Calculated properties

ZrTiAsP (P63mc) | DFT (r2SCAN) | plasma frequency ωp 2.65 eV | root-mean-square Fermi velocity 3.86 ×10⁵ m/s | figure of merit ρ0λ 29.0 ×10⁻¹⁶ Ω m² | lowest Drude plasma frequency 2.01 eV | ωp,max 2.92 eV | ρλ product along the best axis 24.9 ×10⁻¹⁶ Ω m²
NaCeIrH6 (F-43m, no. 216) | DFT (r2SCAN) | plasma frequency ωp 1.23 eV | root-mean-square Fermi velocity 1.28 ×10⁵ m/s | figure of merit ρ0λ 53.8 ×10⁻¹⁶ Ω m²
YbAc2Mg (Fm-3m, no. 225) | DFT (r2SCAN) | plasma frequency ωp 3.17 eV | root-mean-square Fermi velocity 4.47 ×10⁵ m/s | figure of merit ρ0λ 22.1 ×10⁻¹⁶ Ω m²
Fe3Cr2Sn(PO4)6 (P1, no. 1) | r2SCAN+U | plasma frequency ωp 0.31 eV | root-mean-square Fermi velocity 0.42 ×10⁵ m/s | figure of merit ρ0λ 243 ×10⁻¹⁶ Ω m² | lowest Drude plasma frequency 0.14 eV | ωp,max 0.48 eV | ρλ product along the best axis 113 ×10⁻¹⁶ Ω m²